Simulation summary

| formula | symmetry | system | method | remark | result |
|---|---|---|---|---|---|
| a Si vacancy near the interface of Al2O3 on 4H-SiC(0001) | - | 5.9 Å into the 4H-SiC from interface 1, the Si face, (0001), of 4H-SiC against Al2O3, at a site bonded to 4 C, Fermi level at the VBM of 4H-SiC, against Si | r2SCAN | one site in one model; the defect moves or rebonds away from this site; not checked against measurements | E_f (q = +2) 4.76 eV; E_f (q = +1) 5.74 eV; E_f (q = 0) 7.37 eV |
| α-cristobalite SiO2(101) at a hydroxyl coverage of 4.9 nm⁻² (one OH per silanol Si) | - | reaction O-As(NMe2)2* + H2O → O-As(NMe2)(OH)* + HNMe2 (co-reactant's ligand exchange; following O-H* + As(NMe2)3 → O-As(NMe2)2* + HNMe2; the grafted As is bonded to one O of the surface), 1.63 nm² cell | r2SCAN+rVV10 | this method missed its lab check on barriers | E_act (adsorbed reactants → TS) 1.00 eV; TS energy relative to isolated reactants 0.20 eV; Ea,rev (from adsorbed products) 0.02 eV |
| Ge(110) surface with each topmost Ge atom bonded to one F atom | - | etch step (*Ge)(*GeF)2GeF + H2O(g) → (*Ge)(*GeF)GeF(OH) + *GeHF (H2O breaking the Ge-Ge chain bond), 1.36 nm² cell | HSE06-D3(BJ)//r2SCAN+rVV10 with a ωB97M-V cluster correction | not checked against measurements | adsorption energy E_ads before reaction (negative = exothermic) -0.50 eV; E_rxn (product minus isolated reactants) 0.46 eV |
| sphalerite (ZnS) | - | vacancy on the Zn sublattice neighboring Cl substituting for S, charge -1, atom: Zn with 3 S at 2.30 to 2.32 Å and 1 Cl at 2.44 Å, 2.4 Å from the defect | r2SCAN ΔSCF | such values missed their lab check, which had only other elements | EB(Zn 2p) − EB(Zn 2p, perfect crystal) 0.03 eV; Zn 2p initial-state CLS vs. defect-free bulk -0.11 eV; final-state contribution to the Zn 2p core-level shift relative to the perfect crystal 0.14 eV |
| ordered Hf0.5Zr0.5O2 | Pc, no. 7 | C substituting for O, on the O site with 2 Hf + 2 Zr neighbours at a mean 2.19 Å, and after taking an electron on the O site with 2 Hf + 2 Zr neighbours at a mean 2.19 Å, net spin 0 μB at charge +4 and 1 μB at charge +3, in a metastable form at charge +3 | r2SCAN | it has rearranged away from the named sites; from an extrapolated curve; such values missed their lab check | E_rel (q = +3, from the q = +4 geometry) 1.12 eV; Huang–Rhys factor in charge state +3, starting from the geometry of charge state +4 45 |
| Si/Ti-terminated TiSi(210) with P at the transition state for inward diffusion | - | axes b < c < a, 1.0 P atoms/nm², between its most stable site up to 2.15 Å deep and that 2.15 to 4.3 Å deep | rev-vdW-DF2 | the saddle leads to a state with a displaced host atom | wavenumber ν̃ of the lower of two localised P modes across the path in a static lattice 359 cm⁻¹; vibrational wavenumber of P in the frozen host (upper of two modes normal to the path) 469 cm⁻¹ |
| amorphous In-Ga-Zn oxide (In:Ga:Zn = 2:1:2) | - | O atom (bonded to 1 In, 1 Ga and 2 Zn; 3.16 Å from the defect) at an O vacancy (charge +2; the missing O was bonded to 2 In and 1 Ga; nearest metals Ga at 2.0 Å, In at 2.2 Å, In at 2.5 Å, Ga at 3.3 Å and Zn at 3.6 Å) | HSE06 on r2SCAN geometries | such values missed their lab check; a learned potential made the glass; includes a lasting rearrangement of the glass | oxygen-17 quadrupolar coupling C_Q 2.54 MHz |
| a single V adatom on bare NiSi(010), in the setting Pnma, whose b is the shortest axis | - | - | r2SCAN+rVV10 | this method missed its lab check on metal adatoms; functionals disagree on its spin; the thin slab distorts; the surface is metastable, as it has a lower form; one such structure, met by chance | adsorption energy relative to the gas-phase atom after incorporation into or restructuring of the surface -5.157 eV |